According to r2SCAN, CrNi3Rh2 in C2/m has a shortest Ni–Ni distance of 2.50 angstrom, a NN Cr–Ni separation of 2.52 angstrom and a NN Ni–Rh separation of 2.53 angstrom.
According to r2SCAN, Y2Cr2Ni15 in R-3m has a shortest Cr–Cr distance of 2.21 angstrom, a shortest Ni–Ni distance of 2.38 angstrom and a NN Y–Ni separation of 2.90 angstrom.
At the r2SCAN level, Ba4Sr2Ca5 in C2/m shows a shortest Ba–Ba distance of 3.90 angstrom and a shortest Sr–Sr distance of 3.90 angstrom.
At the r²SCAN+rVV10 level, NaAg2VF8 in Pm shows a NN V–F separation of 1.78 angstrom, a NN Na–F separation of 2.23 angstrom and a NN Ag–F separation of 2.25 angstrom.
At the r²SCAN+U+rVV10 level, CaFeCl6 in C2/c shows a NN Fe–Cl separation of 2.30 angstrom and a NN Ca–Cl separation of 2.71 angstrom.
According to r²SCAN+U, Co3Cr3Te2O16 in Cm has a NN Cr–O separation of 1.81 angstrom, a NN Co–O separation of 1.87 angstrom and a NN Te–O separation of 1.89 angstrom.
According to r²SCAN+U, YVO3 in P2_1/c has a NN V–O separation of 1.98 angstrom and a NN Y–O separation of 2.25 angstrom.
According to r2SCAN, Sr2LaWN4 in Pmn21 has a NN W–N separation of 1.85 angstrom, a NN La–N separation of 2.30 angstrom and a NN Sr–N separation of 2.48 angstrom.
At the r2SCAN level, K2PaPuO6 in P4/mmm shows a NN Pu–O separation of 2.12 angstrom, a NN Pa–O separation of 2.16 angstrom and a NN K–O separation of 2.99 angstrom.
At the r2SCAN level, Ba2CeNpO6 in Fm-3m shows a NN Np–O separation of 2.21 angstrom, a NN Ce–O separation of 2.23 angstrom and a NN Ba–O separation of 3.14 angstrom.
According to r²SCAN+U, Ba3NiO4 in R-3 has a NN Ni–O separation of 1.85 angstrom and a NN Ba–O separation of 2.74 angstrom.
According to r²SCAN+rVV10, La6CP2 in P21/c has a NN La–C separation of 2.59 angstrom and a NN La–P separation of 3.05 angstrom.
At the r2SCAN level, Y4PtBi in P2_1/m shows a NN Y–Pt separation of 2.75 angstrom and a NN Y–Bi separation of 3.16 angstrom.
At the r²SCAN+rVV10 level, TbBr in R-3m shows a NN Tb–Br separation of 2.90 angstrom.
According to r²SCAN+U, α-TiO has a NN Ti–O separation of 2.00 angstrom.
According to r2SCAN, La3CoGa2 in C2/c has a NN La–Co separation of 2.25 angstrom and a NN Co–Ga separation of 2.47 angstrom.
According to r²SCAN+U, Cs2CoPu3O12 in P-1 has a NN Co–O separation of 1.82 angstrom, a NN Pu–O separation of 1.85 angstrom and a NN Cs–O separation of 3.27 angstrom.
According to r2SCAN, Ca4AgZn2 in I4/mmm has a NN Ca–Ag separation of 3.18 angstrom and a NN Ca–Zn separation of 3.18 angstrom.
According to r2SCAN, Bi5Ge2O12 in C2/m has a NN Ge–O separation of 1.85 angstrom and a NN Bi–O separation of 2.23 angstrom.
At the r²SCAN+rVV10 level, Ba5ReN5 in C2/m shows a NN Re–N separation of 1.82 angstrom and a NN Ba–N separation of 2.63 angstrom.
At the r2SCAN level, Ca5Al in C2/m shows a NN Ca–Al separation of 3.19 angstrom and a shortest Ca–Ca distance of 3.67 angstrom.
According to r2SCAN, BaLa2Ru in Pmmn has a NN La–Ru separation of 2.63 angstrom and a NN Ba–La separation of 4.10 angstrom.
According to r2SCAN, La2GeSi in C2/m has a NN Ge–Si separation of 2.54 angstrom, a NN La–Si separation of 3.14 angstrom and a NN La–Ge separation of 3.16 angstrom.
At the r²SCAN+rVV10 level, C12H6KN4O2S in P21/m shows a NN C–H separation of 1.08 angstrom, a NN C–N separation of 1.33 angstrom, a shortest C–C distance of 1.37 angstrom, a NN O–S separation of 1.46 angstrom and a NN K–O separation of 2.73 angstrom.
According to r2SCAN, Sr4BiO6 in R-3c has a NN Bi–O separation of 2.25 angstrom and a NN Sr–O separation of 2.52 angstrom.
At the r2SCAN level, K2AmTeO6 in Fm-3m shows a NN Te–O separation of 1.93 angstrom, a NN Am–O separation of 2.21 angstrom and a NN K–O separation of 2.93 angstrom.
According to r2SCAN, SrCa5 in Cm has a NN Sr–Ca separation of 3.98 angstrom.
According to r2SCAN, Ba8Mg2Ag in C2/m has a NN Ba–Ag separation of 3.44 angstrom and a NN Ba–Mg separation of 3.70 angstrom.
At the r2SCAN level, RbTeF6 in R-3m shows a NN Te–F separation of 1.96 angstrom and a NN Rb–F separation of 2.97 angstrom.
At the r2SCAN level, Na6OsO6(O2) in P-1 shows a shortest O–O distance of 1.46 angstrom, a NN Os–O separation of 1.86 angstrom and a NN Na–O separation of 2.18 angstrom.
According to r2SCAN, Ba3Np2O4N3 in P-1 has a NN Np–N separation of 1.94 angstrom, a NN Np–O separation of 2.07 angstrom and a NN Ba–O separation of 2.58 angstrom.
At the r²SCAN+U level, La2CuCoO6 in P2_1/c shows a NN Co–O separation of 1.95 angstrom and a NN La–O separation of 2.43 angstrom.